Computed values

compound	symmetry	case	theory	remark	result
Ta2WCN2	No. 38	(100) in-plane biaxial strain of +1.6%	PET-MAD-S 1.6 (machine-learned potential)	-	volume 11 Å³ per atom
W2MoS3Se3	No. 8	(001) in-plane biaxial strain of +1.6%	HSE06@PBE	-	calculated smallest direct gap 2.098 eV
Ni3Ag2Cu3In4	No. 156	-	GGA-PBEsol	-	density of states within about 0.4 eV of the Fermi level 0.447 states/eV per atom
RuCoSi4	No. 123	-	PET-OMat-S (machine-learned potential)	-	volume 14 Å³ per atom
InBr	No. 63	+2% strain along the [100] axis, no transverse cell relaxation	rev-vdW-DF2	without LO-TO splitting	top optical phonon 95 cm⁻¹
In2PAs	No. 115	(001) in-plane biaxial strain of +1.5%	GGA-PBEsol	-	lattice constant a 4.287 Å; lattice constant c 5.870 Å; density 5.165 g/cm³; mean distance to the nearest neighbour 2.584 Å; shortest distance from P to its first shell of neighbours 2.570 Å; longest distance from P to its first shell of neighbours 2.570 Å
NaBeAs	No. 194	-	r2SCAN meta-GGA	-	shear modulus (Hill average) 37.43 GPa; Young's modulus (Hill average) 89.24 GPa; elastic constant C11 165.3 GPa; elastic constant C12 35.03 GPa; elastic constant C13 9.90 GPa
HfSnS2Se2	P3m1	-	PBE+D3(BJ)	-	lattice constant a 3.702 Å; lattice constant c 12.00 Å; density 6.054 g/cm³; mean distance to the nearest neighbour 2.607 Å; shortest distance from Se to its first shell of neighbours 2.682 Å; longest distance from Se to its first shell of neighbours 2.688 Å